crystal & space group & theory & remark & average DOS within approximately ±0.2 eV of the Fermi level [states/eV per atom] & near-E$_F$ spin polarization [%] & arithmetic mean of the Voigt and Reuss shear moduli [GPa] & VRH Young's modulus [GPa] & c$_{11}$ [GPa] & c$_{12}$ [GPa] \\
\hline
Ru2CoPt4Al & P4/mmm & DFT-PBEsol & not the ground state & 1.073 & -14.36 & 122.9 & 319.6 & 378.4 & 235.2 \\